Calculated properties

formula  symmetry  system  method  remark  result
CH2NH* → CHNH* + H* on Pt(111)  -  -  harmonic transition-state theory on rev-vdW-DF2  this method missed its lab check on barriers  log10 of the forward rate constant in s⁻¹ (200 °C) 7.6; log10 of the forward rate constant in s⁻¹ (300 °C) 8.6; log10 of the forward rate constant in s⁻¹ (400 °C) 9.4; log10 of the backward rate constant in s⁻¹ (300 °C, per site at unit coverages) 4.9; log10 of the reaction probability per collision from the gas (300 °C) 0.0
an O vacancy in amorphous In-Ga oxide (In:Ga = 3:1)  -  180-atom sample no. 5, Fermi level at the conduction band minimum, against ½O2  DD-PBE0  a learned potential made the glass; not checked against measurements; corrected for the glass's own relaxation  formation energy at the most stable site (charge +2) 1.55 eV
corundum (alumina)  -  H in an interstitial position paired with H in an interstitial position, charge 0, Ci symmetry, atom: the other of the defect's two H, with 1 H as neighbours  r2SCAN  -  on-site force constant (stiffest axis, with all other atoms held) 43.9 eV/Å²; on-site force constant (middle axis, with all other atoms held) 5.62 eV/Å²; on-site force constant (softest axis, with all other atoms held) 2.33 eV/Å²; harmonic zero-point energy with H less that with D 83 meV
solution-phase reaction H3PO4 + SiF3(OH) → H2O + SiF3(OP(O)(OH)2) with water as the solvent  -  un-ionized molecules at 1 M in pure water, without explicit solvation  ωB97M-V/SMD//B3LYP-D4  checked against only a few measurements  Gibbs energy of reaction at 25 °C 24.4 kJ/mol; electronic energy of reaction 8.3 kJ/mol
gas-phase dissociative electron attachment e⁻ + [Cu(iPr-amd)]2 → Cu(iPr-amd)⁻ (rearranged) + Cu(iPr-amd)  -  iPr-amd: N,N'-diisopropylacetamidinato  r2SCAN-D4//ωB97X-D3(BJ)  not checked against measurements  thermochemical threshold energy at 0 K 3.67 eV
stack of Al2O3 on In0.5Ga0.5As(110)  -  interface 2, the lower (110) face of In0.5Ga0.5As against Al2O3  HSE06  one small model of the interface; the alloy is an ordered stand-in; this method missed its lab check  valence band offset (VBM of In0.5Ga0.5As less that of amorphous Al2O3) 3.27 eV; conduction band offset (CBM of amorphous Al2O3 less that of In0.5Ga0.5As) 1.65 eV
gaseous PtCl(CO)2  -  -  ωB97X-D3(BJ)  -  dipole moment 3.62 D
zinc blende GaN co-doped with 16.7% Ca and 16.7% Si on the cation sites  -  relaxed lattice parameters and positions (zero stress), one Ga32Ca8Si8N48 SQS, no configurational averaging  LDA  not checked against measurements  energy relative to the wurtzite phase 28.8 meV per formula unit
amorphous In-Ga-Zn oxide (In:Ga:Zn = 1:3:6)  -  Ga atom (with a share of the trapped electrons; neighbours O at 1.84, 1.85 and 2.02 Å; nearest metal Ga at 2.51 Å; 1.67 Å from the defect) at an O vacancy (charge 0; the missing O was bonded to 1 In, 2 Ga and 1 Zn; nearest metals Ga at 1.7 Å, Ga at 1.7 Å, Zn at 1.8 Å, In at 2.7 Å and Ga at 3.2 Å)  HSE06 ΔSCF on r2SCAN geometries  not checked against measurements; a learned potential made the glass  core-level Ga 2p binding-energy shift (relative to its element's mean in the defect-free film) 0.22 eV
Sm-doped m-Hf0.5Zr0.5O2 (P21/c), 12.5 cat% Sm, with 3.12% compensating O vacancies  -  relaxed lattice parameters and positions (zero stress), one Hf14Zr14Sm4O62 SQS, no configurational averaging  r2SCAN+rVV10  -  mean Born effective charge of Sm 4.05 e; mean Born effective charge of Hf 5.13 e; mean Born effective charge of Zr 5.19 e; mean Born effective charge of O -2.59 e
a-HfO2 (6.7 OH/nm²)  -  reaction O-H* + Hf(OtBu)4 → O-Hf(OtBu)3* + tBuOH (Hf(OtBu)4 = tetrakis(tert-butoxo)hafnium) at a full inhibitor layer of (dimethylamino)trimethylsilane (bound by SiMe3(NMe2) + H* → SiC3H9* + C2H7N; 2.5 per nm²), 1.19 nm² periodic slab, gas held at 10 Pa  transition-state theory on HSE06-D3(BJ)//r2SCAN+rVV10  not checked against measurements; a surface atom is drawn up, over an unknown barrier; from a constrained structure, not a true saddle; one patch of a glass that a learned potential made; the top may be a constrained point on the way into the layer; with estimated vibrations  log10 of the reverse rate constant in s⁻¹ (250 °C) 10.2; log10 of the reaction probability per collision (250 °C) -16.4
bcc niobium  -  W-vacancy complex, minimum-energy geometry along the jump path  r2SCAN  a rival form or path lies close; the same calculation in PBEsol missed its lab check  isotropic principal value of the elastic dipole (positive if it expands the crystal) -11.0 eV
ring-closed CH(SiI3)CHCHCHCH adsorbed on the silicon-terminated (10-12) face of NbSi2  -  -  detailed balance with unit sticking on rev-vdW-DF2  this method missed its lab check on binding energies  log10 of the desorption rate constant in s⁻¹ (200 °C) 3.8; log10 of the desorption rate constant in s⁻¹ (300 °C) 6.6; log10 of the desorption rate constant in s⁻¹ (400 °C) 8.6
the gas-phase dissociative electron attachment e⁻ + Ir(allyl) → Ir⁻ + allyl  -  -  PBE0-D3(BJ)//ωB97X-D3(BJ)  not checked against measurements; includes a large, rough spin-orbit shift  thermochemical threshold energy at 0 K 1.59 eV
Si-doped Σ3 (110) twist grain boundary of bcc Mo  -  on Mo sites, solute coverage 2.37 atoms/nm²  r2SCAN  -  shortest Si-Mo distance 2.67 Å; Bader charge of the Si solute -0.58 e; expansion normal to the boundary, relative to the clean one -0.05 Å
hydroxylated monoclinic ZrO2(-111), with 4.5 bridging OH per nm²  -  reaction C4H12NOSi* + H2O → C4H13NOSi + OH* at a full inhibitor layer of bis(dimethylamino)dimethylsilane (bound by SiMe2(NMe2)2 + H* → SiC4H12N* + C2H7N; 2.3 per nm²), 1.33 nm² cell, gas at 10 Pa  transition-state theory on HSE06-D3(BJ)//r2SCAN+rVV10  r2SCAN+rVV10 missed its lab check on layers' densities and losses  Arrhenius activation energy of desorption of the gaseous product (250 °C) 1.45 eV; log10 of the rate constant of desorption of the gaseous product in s⁻¹ (250 °C) 3.9
cleavage of the MoO2Cl–F bond in gas-phase MoO2FCl  -  -  CCSD(T)//ωB97X-D3(BJ)  not checked against measurements; some of this molecule's thresholds have a large triples correction  bond dissociation energy at 0 K 5.54 eV
reaction AlH3Cl* + TaCl4* → TaHCl4* + AlH2Cl* on the Al-terminated Al3Ta(110) surface  -  -  RPBE//rev-vdW-DF2  the program warned about an electronic state; a lower path, on which other bonds change too, may exist  activation barrier from the separately adsorbed reactants 1.05 eV
a-InGaZnO (In:Ga:Zn = 2:1:1)  -  O atom (neighbours In at 2.06 Å (which has 5 O), In at 2.13 Å (6 O), In at 2.15 Å (5 O); 2.97 Å from the defect) at an O vacancy (charge +2; the missing O was bonded to 1 In and 2 Ga; nearest metals In at 2.1 Å, Ga at 2.6 Å, Ga at 2.7 Å, Zn at 3.2 Å and In at 3.3 Å), broadening of 1 eV, energy axis shifted so the ZnO peak matches experiment  r2SCAN with a full core hole  such values missed their lab check; a learned potential made the glass  onset of the O K-edge absorption (where the cross-section reaches 0.25 Mb) 531.10 eV; centroid of the O K-edge absorption (over 528 to 548 eV) 538.15 eV; peak energy of the O K-edge absorption (1st of 3 peaks) 533.1 eV; peak energy of the O K-edge absorption (2nd of 3 peaks) 537.8 eV; peak energy of the O K-edge absorption (3rd of 3 peaks) 543.8 eV
adsorbed TiCl4 on bare Ni(100)  -  molecular adsorbate, areal density 1.04 nm⁻²  rev-vdW-DF2  -  shortest bond from adsorbate Ti to surface Ni 2.06 Å
otherwise clean GaN(10-10), with one In atom in the nearest like top site that isn't bonded to the site  -  reaction H* + H* → H2(g) (recombinative desorption) at two bonded surface atoms (Ga-H and N-H), cell cross-section 1.32 nm² parallel to the surface  r2SCAN+rVV10  this method missed its lab check on barriers  activation barrier 2.47 eV; reverse barrier (from the adsorbed products) 0.70 eV
amorphous WO3 with 4.1 × 10¹⁴ OH/cm² (model of W native oxide)  -  reaction [C4H10O3P]* + Ru(tmm)(CO)3 → [C4H10O3P]Ru(tmm)(CO)2* + CO (Ru(tmm)(CO)3 = tricarbonyl(trimethylenemethane)ruthenium) at a full inhibitor layer of butylphosphonic acid (bound by BuPO3H2 + OH* → PC4H10O3* + H2O; 1.4 per nm²), less one molecule per cell,, 1.46 nm² periodic slab, gas held at 10 Pa  transition-state theory on HSE06-D3(BJ)//r2SCAN+rVV10  not checked against measurements; an unconfirmed saddle; one patch of a glass that a learned potential made; with estimated vibrations  log10 of the rate constant of the reaction from the adsorbed state in s⁻¹ (250 °C) -9.1
reaction TaHF4(g) + e⁻ → TaHF3(g) + F⁻(g)  -  -  B2GP-PLYP-D3(BJ)//ωB97X-D3(BJ)  not checked against measurements  thermochemical threshold energy at 0 K 2.73 eV
added Au atom in a-Si:H (H content 10 at.%)  -  q = +1, midgap Fermi level, mean over the most stable site in each supercell  r2SCAN  not checked against measurements; a learned potential made the glass; the glass settled further in some cells  solution energy (against bulk Au) -0.16 eV; solution energy (against a free Au atom) -3.59 eV
amorphous SiO2 with 2.1 OSiMe3 and 2.1 OH per nm²  -  recoil ejection of H from the surface, outermost H atom with 1 H-C bond to the surface, 4.964 eV recoil along the outward surface normal, 1.45 nm² cell, 0 K, single trajectory  r2SCAN molecular dynamics  a learned potential made the glass  gain in potential energy (at 1.86 fs) 1.68 eV; gain in potential energy (at 4.44 fs) 3.61 eV; gain in potential energy (at 8.74 fs) 4.34 eV; gain in potential energy (at 20 fs) 4.51 eV; gain in potential energy (at 42.08 fs) 4.67 eV
Pd/Si-terminated Fe2P-type Pd2Si(0001) with one adsorbed C atom per cell  -  cut with its top layer 1.75 Å above the next (Pd/Si) layer, termination variant 1, 145 Å² surface cell  r2SCAN  not checked against measurements  fraction of reflected electrons that keep their in-plane wavevector 0.56; fraction of electrons reflected into another band 0.36
LuOs2Si2  I4/mmm  -  LAK  not checked against measurements  product ρλ of resistivity and mean free path (constant mean free path, along a) 13.2 ×10⁻¹⁶ Ω m²; product ρλ of resistivity and mean free path (constant mean free path, along c) 9.73 ×10⁻¹⁶ Ω m²; product ρλ of resistivity and mean free path (constant mean free path, averaged over directions) 11.8 ×10⁻¹⁶ Ω m²
Ta at the coincidence interface of Ru(0001) with Ti(0001)  -  substituting on the most compressed Ru site, one solute atom per 1.01 nm², matched at 16:13 surface cells, rotated by 13.9°, Ti strained by 2.2% and 2.2%  r2SCAN  not checked against measurements; an idealized interface, with no sites tried inside the Ti  segregation energy from a substitutional site in bulk Ru (negative if bound) 0.02 eV
atomic F adsorbed on Ir(111), with a quarter layer of O in fcc hollows (2×2)  -  at an adsorbate coverage of 0.98 per square nanometre  RPBE  not checked against measurements  adsorption energy (negative if bound) -3.29 eV; adsorption energy (against half a free F2 molecule) -2.31 eV
thermal ALD of IrAl on Al/Ir-terminated IrAl(110) from Ir(acac)(CO)2, then AlH(CH3)2  -  doses: 10 Pa for 2 s then 100 Pa for 10 s, with 5 s purges, acac: acetylacetonate  a mean-field microkinetic model on optB88-vdW//rev-vdW-DF2 (worse than guessing on published processes)  this model missed its lab check; growth from the precursor alone may be false; the model has no sink for the precursor's carbon, so any that stays limits growth; no growth of IrAl, with solid C favoured; that may be false, as this functional puts deposition too far uphill  net Al growth per cycle (200 °C) 0.00 atoms/nm²; net Ir growth per cycle (200 °C) 0.00 atoms/nm²
gaseous OsH  -  name: osmium monohydride  binary-encounter-Bethe (BEB) theory on Hartree-Fock orbitals with an ωB97M-V threshold  not checked against measurements; Hartree-Fock's electronic state may differ from DFT's  total electron-impact ionization cross section at 10 eV 0.296 Å²; total electron-impact ionization cross section at 12 eV 0.863 Å²; total electron-impact ionization cross section at 15 eV 1.94 Å²; total electron-impact ionization cross section at 20 eV 3.57 Å²; total electron-impact ionization cross section at 30 eV 5.38 Å²; total electron-impact ionization cross section at 50 eV 6.47 Å²
wurtzite zinc oxide  -  Zn-site Hf, charge state +2, free-carrier scattering neglected, defect concentration 1 × 10²⁰ cm⁻³  r2SCAN + T-matrix and Boltzmann transport  this method missed its lab check on dopants that give free carriers; the defect's scattering is probably a little low; the change in the bonds probably reaches beyond the atoms calculated  lattice thermal conductivity at 300 K (perpendicular to c) 25.0 W/(m K); lattice thermal conductivity at 300 K (along c) 24.6 W/(m K)